Computed values

We ran LAK ΔSCF on r2SCAN geometries on an O atom (neighbours Zn at 1.96 Å (which has 5 O), In at 2.05 Å (5 O), In at 2.07 Å (5 O)) in amorphous InGaZnO_x (In/Ga/Zn molar ratio 3/1/2) (defect-free, quenched sample 4) (remark: not checked against measurements; a learned potential made the glass) and found that its O 1s chemical shift in binding energy, referenced to the average of all O sites in the defect-free film is -0.81 eV. We ran LAK ΔSCF on r2SCAN geometries on an O atom (bonded to 3 Ti at 2.03 to 2.64 Å and 2 Hf at 2.14 to 2.27 Å; 2.3 Å from the defect's centre; 1.5 Å into the orthorhombic Hf0.5Zr0.5O2 from the electrode's outer plane that the polarization points towards) at F on O's site (2.0 Å into the orthorhombic Hf0.5Zr0.5O2 from the electrode's outer plane that the polarization points towards) in a stack of orthorhombic Hf0.5Zr0.5O2 between TiN(111) electrodes with 5.6 more O per nm² (remark: atoms' shifts narrowly missed their lab check; one small model of the interface; the oxide has a head-to-head domain wall; the shift's zero is unsure by a few tenths of an eV) and found that its core-level O 1s binding-energy shift (relative to the mean line 3 to 5.5 Å from the metal in the orthorhombic Hf0.5Zr0.5O2 without the defect) is -0.46 eV. We ran r2SCAN ΔSCF on an O atom (neighbours Ga at 1.91 Å (which has 5 O), In at 2.16 Å (5 O), In at 2.17 Å (5 O), In at 2.22 Å (6 O)) in InGaZnO4 in the amorphous phase (defect-free, quenched sample 4) (remark: not checked against measurements; a learned potential made the glass) and found that its O 1s chemical shift in binding energy, referenced to the average of all O sites in the defect-free film is 0.14 eV. When an O atom (neighbours Zn at 1.90 Å (which has 3 O), Zn at 1.92 Å (4 O), Zn at 2.01 Å (4 O), Zn at 2.04 Å (4 O); 2.4 Å from the defect) at an O vacancy (charge +2; the missing O was bonded to 4 Zn; nearest metals Zn at 1.9 Å, Zn at 2.3 Å, Zn at 2.3 Å, Zn at 2.6 Å and Zn at 3.1 Å) in a-In-Zn-O (cation ratio In:Zn = 1:5) is calculated with r2SCAN ΔSCF (remark: not checked against measurements; a learned potential made the glass; without the cell's charged background, about 0.2 eV higher per unit of positive charge), the O 1s chemical shift in binding energy, referenced to the average of all O sites in the defect-free film is -0.03 eV. When a vacancy–hydrogen defect pair (Vac_Sn–H_i) in cassiterite (SnO2) (charge -3, atom: O with 2 Sn at 1.93 to 1.95 Å, 2.2 Å from the defect) is calculated with PBEsol ΔSCF on r2SCAN geometries (remark: such values missed their lab check), the O 1s BE shift vs. pristine crystal is -2.47 eV. We ran r2SCAN ΔSCF on an O atom (neighbours In at 2.12 Å (which has 4 O), In at 2.19 Å (5 O), In at 2.26 Å (4 O), In at 2.46 Å (5 O); 2.33 Å from the defect) at an O vacancy (charge 0; the missing O was bonded to 4 In; nearest metals In at 1.5 Å, In at 2.1 Å, In at 2.2 Å, In at 2.6 Å and Zn at 3.7 Å) in amorphous InGaZnO_x (In/Ga/Zn molar ratio 5/1/6) (remark: not checked against measurements; a learned potential made the glass) and found that its O 1s chemical shift in binding energy, referenced to the average of all O sites in the defect-free film is 0.32 eV. When an O atom (bonded to 2 Si at 1.60 to 1.65 Å with an angle of 151°; 3.9 Å from the defect's centre; 0.9 Å into the amorphous SiO2 from the interface) at a Si dangling bond (backed by three Si, a centre of the Pb family) (charge 0; spin moment 1 μB; 0.8 Å into the Si from the interface) in a stack of SiO2 film on the Si(111) substrate is calculated with PBEsol ΔSCF on HSE06 geometries (remark: atoms' shifts narrowly missed their lab check; one small model of the interface; the mean of any spin-split line), the ΔE_B(O 1s) relative to the same atom in the defect-free system is -0.02 eV. When an O atom (in HHfI2O; bonded to H and Hf; accepting an H bond from O) of the adsorbed product of the step O-HfI3* + H2O → O-HfI2(OH)* + HI (earlier: HfI4 binds at O-H and loses I as HI) on α-cristobalite SiO2(101) with 4.9 single silanols per nm² (coverage 0.61 per nm²) is calculated with r2SCAN ΔSCF on r2SCAN+rVV10 geometries (remark: not checked against measurements; the product may have lower forms), the shift in O 1s core ionisation energy relative to oxygen attached to 2 H in H2O gas is -2.04 eV, the initial-state term of ΔE_B(O 1s) relative to O attached to 2 H in H2O gas is 0.72 eV and the core-hole screening part of the O 1s CLS relative to O coordinated to 2 H in an isolated H2O molecule is -2.76 eV. We ran PBEsol ΔSCF on r2SCAN geometries on an O atom (bonded to 4 Hf at 2.12 to 2.25 Å; 4.4 Å into the monoclinic HfO2(010) from the electrode's outer plane) in a stack of W(110)/monoclinic HfO2(010)/W(110) with an excess of 5.6 O atoms nm⁻² (remark: atoms' shifts narrowly missed their lab check; one small model of the interface; the shift's zero is unsure by a few tenths of an eV) and found that its O 1s binding energy shift relative to the average in monoclinic HfO2(010) at 3 to 5.5 Å from the metal is 0.36 eV, its O 1s binding energy shift due to initial-state effects, relative to the line averaged over the region of monoclinic HfO2(010) lying 3 to 5.5 Å from the metal is 0.35 eV and its ΔBE_final-state(O 1s) (reference: mean line in m-HfO2(010), 3–5.5 Å from the metal) is 0.01 eV. When an O atom (bonded to C, and to Al of the surface; accepting an H bond from O) of intact adsorbed acetylacetone (enol) on bare RuAl(110) (coverage 1.00 per nm²) is calculated with r2SCAN ΔSCF on r2SCAN+rVV10 geometries (remark: not checked against measurements), the core-level O 1s binding-energy shift (relative to O bonded to C in gaseous Hacac, after adding the adsorbate-free surface's work function) is -1.52 eV, the initial-state part of the O 1s shift (relative to O bonded to C in gaseous Hacac, after adding the adsorbate-free surface's work function) is 1.08 eV and the final-state (screening) part of the O 1s shift (relative to O bonded to C in gaseous Hacac, after adding the adsorbate-free surface's work function) is -2.60 eV. When an O atom (neighbours Ga at 1.88 Å (which has 4 O), Zn at 1.96 Å (4 O), In at 2.09 Å (4 O)) in amorphous InGaZnO_x (In/Ga/Zn molar ratio 2/1/1) (defect-free, quenched sample 5) is calculated with r2SCAN ΔSCF (remark: not checked against measurements; a learned potential made the glass), the O 1s chemical shift in binding energy, referenced to the average of all O sites in the defect-free film is 0.32 eV. We ran HSE06 ΔSCF on r2SCAN geometries on a silicon–oxygen defect pair (Si_Ga–O_i) in β-Ga2O3 [C2/m] (charge +1, on the Ga site with 4 O at 1.84 to 1.87 Å and the O site with 3 Ga at 1.84 to 1.94 Å, atom: O with 1 O at 1.44 Å and 2 Ga at 1.93 Å, bonded to the defect's own O) (remark: such values missed their lab check) and found that its oxygen 1s core-electron binding energy minus its value at the same site in the defect-free lattice is 2.59 eV and its O 1s core-level binding energy shift relative to the average over O sites in the perfect crystal is 2.36 eV.